DFT results

Formula  Theory  Remark  Activation energy from the adsorbed reactant [eV]  Apparent activation energy relative to the gas-phase reactant [eV]
cyclo[CH2CH2CH2CH2CH2]* + * → cyclo[CH2CH2CH2CH2CH]* + H* over Mo(110)  optB88-vdW//rev-vdW-DF2  the same calculation in rev-vdW-DF2 missed its lab check  0.75  0.12